Calculated properties

Formula	System	Theory	Remark	log10 of the equilibrium fractional coverage by the intact molecule at 250 °C, ignoring reactions
bare W(110)	triisobutylaluminium adsorbed on a full inhibitor layer of butanethiol (bound by BuSH → C4H9S* + ½ H2; 6.1 per nm²), less one molecule per cell,, 1.48 nm² cell, gas at 10 Pa	transition-state theory on rev-vdW-DF2//r²SCAN+rVV10	not checked against measurements; the reference layer relaxed to a lower form; with estimated vibrations	-10.0
bare Cu(111)	tetrakis(dimethylamido)hafnium adsorbed on a full inhibitor layer of butyltrihydroxysilane (bound by Si(nBu)(OH)3 → SiC4H11O3* + ½ H2; 5.4 per nm²), 1.48 nm² cell, gas at 10 Pa	transition-state theory on r²SCAN+rVV10	not checked against measurements; the reference layer relaxed to a lower form; with estimated vibrations	-10.8
TiN(111) ending in a complete oxygen layer at the would-be nitrogen sites, with every third O atom bonded to H	WCl5 adsorbed, A = 0.93 nm², P = 10 Pa	transition-state theory on r²SCAN+rVV10	not checked against measurements; crowded by its periodic images; includes a surface proton's move; the adsorbed molecule is an ion	-0.1
a-SiO$_{2}$ with an OH site density of 4.1 sites/nm²	HfCl4 adsorbed on a full inhibitor layer of benzoic acid (bound by PhCOOH + OH* → C7H5O2* + H2O; 3.4 per nm²), less one molecule per cell,, A = 1.45 nm², P = 10 Pa	transition-state theory on r²SCAN+rVV10	not checked against measurements; one patch of a glass that a learned potential made; the slab has a lower form; with estimated vibrations	0.0
non-crystalline HfO$_{2}$ with an areal fluorine density of 6.7 atoms nm⁻²	tetrakis(dimethylamido)hafnium adsorbed, A = 1.19 nm², P = 10 Pa	transition-state theory on ωB97M-V//r²SCAN+rVV10	not checked against measurements; one patch of a glass that a learned potential made; the slab has a lower form	0.0
bare Ru(0001)	bis(cyclopentadienyl)dimethylhafnium adsorbed on a full inhibitor layer of 3-hexyne (bound by hexyne → C6H9* + ½ H2; 3.2 per nm²), 1.57 nm² cell, gas at 10 Pa	transition-state theory on r²SCAN+rVV10	not checked against measurements; with estimated vibrations	-8.2